Computed values

| formula | space group | theory | alloy formation enthalpy from the I-4 parent compounds ZnInGaTe4 and ZnInGaS4 [meV atom⁻¹] |
|---|---|---|---|
| Ga1 In1 S2 Te2 Zn1 | #1 | r2SCAN+D3(BJ) | 24.88 |